Boltzmann equation in PET-MAD, on a structure that the potential relaxed and DFT didn't predicts that tetragonal CaZrP2O8 (space group No. 119) (temperature: 300, grain: 20) has a mean lattice thermal conductivity κ_L at 300 K (BTE, machine learning potential) of 11.56 W/m·K, a largest principal value of the lattice thermal conductivity tensor at 300 K (machine learning interatomic potential, phonon BTE) of 15.85 W/m·K, a LTC in the most thermally resistive direction at 300 K from the phonon Boltzmann equation with MLIP force constants of 9.41 W/m·K, a lattice thermal conductivity anisotropy ratio κ_max/κ_min at 300 K (BTE, machine-learned potential) of 1.69, a MLIP-BTE average κ_lat at 300 K with no isotope scattering of 11.68 W/m·K and a mean relative phonon linewidth at 300 K (BTE, machine-learning potential) of 1.16 %.

Boltzmann equation in PET-OMat, on a structure that the potential relaxed and DFT didn't gives trigonal KFePt2O6 (space group No. 162) (temperature: 300) a mean lattice thermal conductivity κ_L at 300 K (BTE, machine learning potential) of 7.03 W/m·K, a largest principal value of the lattice thermal conductivity tensor at 300 K (machine learning interatomic potential, phonon BTE) of 9.98 W/m·K, a LTC in the most thermally resistive direction at 300 K from the phonon Boltzmann equation with MLIP force constants of 1.14 W/m·K, a lattice thermal conductivity anisotropy ratio κ_max/κ_min at 300 K (BTE, machine-learned potential) of 8.77, a MLIP-BTE average κ_lat at 300 K with no isotope scattering of 7.09 W/m·K and a mean relative phonon linewidth at 300 K (BTE, machine-learning potential) of 2.38 %.

Boltzmann equation in PET-OMat, on a structure that the potential relaxed and DFT didn't gives tetragonal CeThO4 (space group No. 123) (temperature: 300) a mean lattice thermal conductivity κ_L at 300 K (BTE, machine learning potential) of 8.15 W/m·K, a largest principal value of the lattice thermal conductivity tensor at 300 K (machine learning interatomic potential, phonon BTE) of 8.62 W/m·K, a LTC in the most thermally resistive direction at 300 K from the phonon Boltzmann equation with MLIP force constants of 7.22 W/m·K, a lattice thermal conductivity anisotropy ratio κ_max/κ_min at 300 K (BTE, machine-learned potential) of 1.19, a MLIP-BTE average κ_lat at 300 K with no isotope scattering of 8.16 W/m·K and a mean relative phonon linewidth at 300 K (BTE, machine-learning potential) of 3.10 %.

Boltzmann equation in PET-MAD, on a structure that the potential relaxed and DFT didn't predicts that GeTe (space group P63mc) (temperature: 300) has a mean lattice thermal conductivity κ_L at 300 K (BTE, machine learning potential) of 3.75 W/m·K, a largest principal value of the lattice thermal conductivity tensor at 300 K (machine learning interatomic potential, phonon BTE) of 5.42 W/m·K, a LTC in the most thermally resistive direction at 300 K from the phonon Boltzmann equation with MLIP force constants of 0.42 W/m·K, a lattice thermal conductivity anisotropy ratio κ_max/κ_min at 300 K (BTE, machine-learned potential) of 13.04, a MLIP-BTE average κ_lat at 300 K with no isotope scattering of 3.83 W/m·K and a mean relative phonon linewidth at 300 K (BTE, machine-learning potential) of 1.80 %. Experimentally, GeTe (R3m) has a thermal conductivity of 3 W/(m K) (1e+21 carriers per cm³, 300 K, lattice part, pristine, p-type).

Boltzmann equation in PET-MAD, on a structure that the potential relaxed and DFT didn't gives monoclinic Ir2GeP4S (space group No. 12) (temperature: 300) a mean lattice thermal conductivity κ_L at 300 K (BTE, machine learning potential) of 20.10 W/m·K, a largest principal value of the lattice thermal conductivity tensor at 300 K (machine learning interatomic potential, phonon BTE) of 21.97 W/m·K, a LTC in the most thermally resistive direction at 300 K from the phonon Boltzmann equation with MLIP force constants of 18.55 W/m·K, a lattice thermal conductivity anisotropy ratio κ_max/κ_min at 300 K (BTE, machine-learned potential) of 1.18, a MLIP-BTE average κ_lat at 300 K with no isotope scattering of 20.33 W/m·K and a mean relative phonon linewidth at 300 K (BTE, machine-learning potential) of 0.63 %.

Boltzmann equation in PET-MAD, on a structure that the potential relaxed and DFT didn't gives rhombohedral NaScSe2 (space group No. 166) (temperature: 300) a mean lattice thermal conductivity κ_L at 300 K (BTE, machine learning potential) of 5.21 W/m·K, a largest principal value of the lattice thermal conductivity tensor at 300 K (machine learning interatomic potential, phonon BTE) of 6.64 W/m·K, a LTC in the most thermally resistive direction at 300 K from the phonon Boltzmann equation with MLIP force constants of 2.35 W/m·K, a lattice thermal conductivity anisotropy ratio κ_max/κ_min at 300 K (BTE, machine-learned potential) of 2.83, a MLIP-BTE average κ_lat at 300 K with no isotope scattering of 5.33 W/m·K and a mean relative phonon linewidth at 300 K (BTE, machine-learning potential) of 1.80 %.

Boltzmann equation in PET-OMat, on a structure that the potential relaxed and DFT didn't predicts that Gd2O3 (space group R-3c) (temperature: 300) has a mean lattice thermal conductivity κ_L at 300 K (BTE, machine learning potential) of 8.33 W/m·K, a largest principal value of the lattice thermal conductivity tensor at 300 K (machine learning interatomic potential, phonon BTE) of 8.61 W/m·K, a LTC in the most thermally resistive direction at 300 K from the phonon Boltzmann equation with MLIP force constants of 7.78 W/m·K, a lattice thermal conductivity anisotropy ratio κ_max/κ_min at 300 K (BTE, machine-learned potential) of 1.11, a MLIP-BTE average κ_lat at 300 K with no isotope scattering of 8.38 W/m·K and a mean relative phonon linewidth at 300 K (BTE, machine-learning potential) of 2.44 %. Experiment gives Gd2O3 (Ia-3) a thermal conductivity of 0.1 W/(cm K).

Boltzmann equation in PET-MAD, on a structure that the potential relaxed and DFT didn't gives 3R-CuInO2 (temperature: 300, grain: 50) a mean lattice thermal conductivity κ_L at 300 K (BTE, machine learning potential) of 17.81 W/m·K, a largest principal value of the lattice thermal conductivity tensor at 300 K (machine learning interatomic potential, phonon BTE) of 24.34 W/m·K, a LTC in the most thermally resistive direction at 300 K from the phonon Boltzmann equation with MLIP force constants of 14.55 W/m·K, a lattice thermal conductivity anisotropy ratio κ_max/κ_min at 300 K (BTE, machine-learned potential) of 1.67, a MLIP-BTE average κ_lat at 300 K with no isotope scattering of 18.17 W/m·K and a mean relative phonon linewidth at 300 K (BTE, machine-learning potential) of 1.36 %.